{"formula": "CaMgS2O8", "sg": "No. 164", "xc": "PBEsol+D3(BJ)", "calculated direct band gap [eV]": 5.801}
{"formula": "MgCdHg2Se4", "sg": "No. 121", "case": "uniaxial strain ∥ [100]: +0.8%", "xc": "PBE0", "lowest zone-center optical phonon frequency (negative if imaginary) [cm^-1]": 26.32}